optB88-vdW run on Ti7TaC4 in R3m finished: calculated band gap = 0.00 eV
PBEsol run on CdInAsS in R3m finished: lowest zone-centre optic mode frequency (negative when imaginary) = 40.50 cm^-1
PBEsol run on Y2ScAg in P4mm finished: average DOS within approximately ±0.2 eV of the Fermi level = 1.479 states/eV per atom, mean magnitude of the group velocity on the Fermi surface = 2.278 10⁵ m/s, arithmetic mean of the Voigt and Reuss shear moduli = 23.08 GPa, Hill-averaged Young's modulus = 60.71 GPa, elastic stiffness constant C11 = 83.06 GPa, elastic stiffness constant C12 = 34.86 GPa
r2SCAN run on PtGaGe in F-43m finished: average DOS within approximately ±0.2 eV of the Fermi level = 0.317 states/eV per atom, mean magnitude of the group velocity on the Fermi surface = 9.634 10⁵ m/s, orientationally averaged unscreened plasma frequency = 6.959 eV, orientationally averaged ρλ figure of merit = 10.79 10⁻¹⁶ Ω m²
PET-MAD-S 1.6 (machine-learned potential) run on TlLaSTe in R3m finished: lowest zone-centre optic mode frequency (negative when imaginary) = 37.61 cm^-1, directionally averaged lattice thermal conductivity κ_L at room temperature = 0.668 W/m-K, basal-plane (⊥ c) lattice thermal conductivity at room temperature = 0.816 W/m-K, lattice thermal conductivity in the c direction at room temperature = 0.371 W/m-K, κ_l,avg (300 K, no isotope scattering) = 0.671 W/m-K
optB88-vdW run on CaPbScIn in F-43m finished: average DOS within approximately ±0.2 eV of the Fermi level = 0.795 states/eV per atom, mean magnitude of the group velocity on the Fermi surface = 4.785 10⁵ m/s, arithmetic mean of the Voigt and Reuss shear moduli = 10.36 GPa, Hill-averaged Young's modulus = 28.89 GPa, elastic stiffness constant C11 = 49.61 GPa, elastic stiffness constant C12 = 43.46 GPa
r2SCAN+D4 run on Sr2ZnTeO6 in C2/m finished: ΔE_f = -2.28 eV/atom
LDA run on VMnIn in I4mm finished: average DOS within approximately ±0.2 eV of the Fermi level = 1.106 states/eV per atom, mean magnitude of the group velocity on the Fermi surface = 1.952 10⁵ m/s
r2SCAN run on RbScGeBr6 in P312 finished: ΔE_f = -1.65 eV/atom
PET-OMAD-S (machine-learned potential) run on MgBe3Se4 in P-43m finished: volume per atom = 19.1 Å^3/atom
SevenNet-0 (machine-learned potential) run on Cu6AlGe in P-6m2 finished: volume per atom = 12.6 Å^3/atom
PBE0 run on CaAlGeH in P3m1 finished: calculated band gap = 1.73 eV